r2SCAN on r2SCAN+rVV10 geometries predicts that the reaction Si-O + NH3 → Si-NH2 + H-O of one molecule with one Si-O bond in amorphous phosphosilicate with a 1:8 phosphorus-to-silicon atom ratio (represented by Si$_{32}$P$_4$O$_{74}$) (scission of a representative 1.61 Å bond, with 4 O around the attacked silicon and 2 Si subtending 156° at the leaving oxygen) (remark: the same calculation in r2SCAN+rVV10 missed its lab check on reaction energies; the glass is a bond-switching model; other bonds change too; the attacked bond doesn't fully break) has a ΔE$_{rxn}$ (vs. free molecule + empty glass, negative = favourable) of 1.06 eV.
B2GP-PLYP-D3(BJ)//ωB97X-D3(BJ) gives the gas-phase electron-impact dissociative ionization e + CH$_2$=NH → H⁺ + H$_2$CN + 2e (parent molecule: methanimine) (remark: this method's mean absolute error is over its lab check's limit) an E$_{th}$ (thermochemical, 0 K) of 17.23 eV.
r2SCAN + Boltzmann transport with a constant mean free path predicts that K$_2$SnBi (space group No. 57) (r2SCAN-relaxed structure, c < a < b) (remark: this method missed its lab check; without dispersion, so weakly bound layers or chains may lie too far apart; a component's sign depends on the scattering that is assumed; so anisotropic that a polycrystal's value can lie far from the mean; numerically unsure, as it hardly conducts in one direction) has an ordinary R$_H$ at 295 K (H ∥ a, low-field limit, negative if electron-like) of -36.3 ×10⁻¹⁰ m³/C, an ordinary Hall coefficient for B ∥ b and ω$_{cτ}$ ≪ 1 at 295 K (R$_H$ < 0 for electrons) of -33.9 ×10⁻¹⁰ m³/C, an ordinary Hall coefficient R$_0$ in the low-field limit (T = 295 K, H ∥ c, negative for electrons) of -485 ×10⁻¹⁰ m³/C and a direction-averaged ordinary low-field Hall coefficient R$_H$ at 295 K (negative for electrons) of -185 ×10⁻¹⁰ m³/C.
B2GP-PLYP-D3(BJ)//ωB97X-D3(BJ) predicts that the gas-phase dissociative ionization e⁻ + ReO2Me → ReO2⁺ + CH3 + 2 e⁻ (remark: not checked against measurements; a ground state's spin is unsure) has an E$_{th}$ (thermochemical, 0 K) of 12.49 eV.
transition-state theory on HSE06-D3(BJ)//r2SCAN+rVV10 gives (cyclopentadienyl)tris(dimethylamido)hafnium adsorbed on a full inhibitor layer of butyltrihydroxysilane (bound by Si(nBu)(OH)3 + H* → SiC4H11O2* + H2O; 2.8 per nm²) on amorphous SiO2 with 4.1 OH per nm² (1.45 nm² cell, gas at 10 Pa) (remark: not checked against measurements; one patch of a glass that a learned potential made; the slab has a lower form; with estimated vibrations) a log10 of the equilibrium fractional coverage by the intact molecule at 250 °C, ignoring reactions of -6.5.
r2SCAN gives an O atom (bonded to 2 In and 1 Ga at 1.86 to 2.27 Å) in amorphous In-Ga-Zn oxide (In:Ga:Zn = 1:3:2) (defect-free, quenched sample 5) (remark: such values missed their lab check; a learned potential made the glass) an electric quadrupole coupling constant C_Q of the O-17 nucleus of 4.50 MHz and an asymmetry parameter of the nuclear quadrupole interaction of 0.58.
r2SCAN gives osmium (Os) (space group No. 194) a lattice constant a of 2.738 Å and a cell length c of 4.318 Å. As measured, Os (P63/mmc) has a = 2.735, c = 4.319 Å (hcp, 293 K).
PBEsol gives Y-doped wurtzite ZnO with Y on 8.33% of cation sites and charge-compensating vacancies on 4.17% of cation sites (σ = 0, monodomain, single SQS configuration, Zn$_{42}$Y$_4$O$_{48}$) (remark: not checked against measurements) a stiffness coefficient C11 of 162 GPa, a stiffness coefficient C12 of 99 GPa, a stiffness coefficient C13 of 92 GPa, a stiffness coefficient C33 of 182 GPa and a stiffness coefficient C44 of 33 GPa.
HSE06 (partly with r2SCAN force constants) + T-matrix and Boltzmann transport predicts that $\mathrm{Sn_{Si}}$ in 3C-carborundum (uncharged defects, concentration 1×10^20 cm^-3) (remark: the same calculation in r2SCAN missed its lab check; from a small supercell, whose images affect the defect strongly) has a mean phonon scattering rate at 2 THz due solely to defect-induced IFC changes of 0.013 ns⁻¹, a mean phonon scattering rate at 3 THz due solely to defect-induced IFC changes of 0.086 ns⁻¹, a mean phonon scattering rate at 4 THz due solely to defect-induced IFC changes of 0.42 ns⁻¹, a mean phonon scattering rate at 6 THz due solely to defect-induced IFC changes of 5.6 ns⁻¹, a mean phonon scattering rate at 8 THz due solely to defect-induced IFC changes of 46 ns⁻¹ and a mean phonon scattering rate at 12 THz due solely to defect-induced IFC changes of 21 ns⁻¹.
PBEsol gives TiO$_2$ with a rutile-type crystal structure ((110) film strained 50% of the way to the lattice of RuO2, space group Cmm2, the ideal rutile cell's axes a ≤ b) (remark: not checked against measurements; functionals disagree on how polar it is; undoped rutile TiO2 comes out much too soft) an avg. Ti polar shift ∥ a of 0.000 Å, a mean polar displacement Δ_Ti along b of 0.000 Å and a mean polar displacement Δ_Ti along c of 0.106 Å.
rev-vdW-DF2 predicts that Ti$_8$C$_5$ (space group No. 166) has a nearest-neighbor C-C distance of 3.032 Å, a minimum C-Ti distance of 2.099 Å and a nearest-neighbor Ti-Ti distance of 2.895 Å.
HSE06 predicts that $\mathrm{C_{O}}$ in hafnium dioxide (HfO$_2$) (space group No. 29) (Wyckoff 4a site, coordinated by 4 Hf and 3 O, mean neighbour distance 2.33 Å) (remark: this charge state isn't settled) has a d$_{NN}$(C–O) at q = +6 of 1.37 Å, a magnitude of the C displacement from its lattice site for defect charge +6 of 1.87 Å, a d$_{NN}$(C–O) at q = +4 of 1.41 Å, a magnitude of the C displacement from its lattice site for defect charge +4 of 1.42 Å, a d$_{NN}$(C–O) at q = +3 of 1.39 Å and a magnitude of the C displacement from its lattice site for defect charge +3 of 1.53 Å.
scalar-relativistic LDA gives an isolated neutral Ne–Os atom pair (lowest state found, referenced to the free atoms) (remark: not checked against measurements) an interatomic potential at 0.25 Å of 7254.8 eV, an interatomic potential at 0.3 Å of 4644.1 eV, an interatomic potential at 0.35 Å of 3090.9 eV, an interatomic potential at 0.4 Å of 2142.2 eV, an interatomic potential at 0.45 Å of 1529.7 eV and an interatomic potential at 0.5 Å of 1111.2 eV.
LDA gives polar orthorhombic (Pca21) HfO2 with Y on 6.25% of the cation sites, Gd on 6.25% of the cation sites and compensating vacancies on 3.12% of the O sites (stress-free, one quasi-random Hf28Y2Gd2O62 cell) (remark: not checked against measurements) a direction-averaged optical permittivity of 5.01.
HSE06+D3(BJ) gives an O dangling bond with a single Hf back neighbor near the interface of an amorphous HfO$_2$ film on monolayer WSe$_2$ (1.2 Å into the amorphous HfO2 from interface 1, total charge 0, reaction: O-H + H′2 → O-H′ + HH′) (remark: one path at one site in one model; more than one step, with one saddle converged; not checked against measurements) a forward energy barrier of 0.76 eV and a reverse reaction barrier of 0.76 eV.
detailed balance with unit sticking on rev-vdW-DF2 gives AlHF2 adsorbed on Al-terminated RuAl(100) (remark: this method missed its lab check on binding energies) a log₁₀ of the desorption rate coefficient in s⁻¹ at 200 °C of -7.5, a log₁₀ of the desorption rate coefficient in s⁻¹ at 300 °C of -3.1 and a log₁₀ of the desorption rate coefficient in s⁻¹ at 400 °C of -0.1.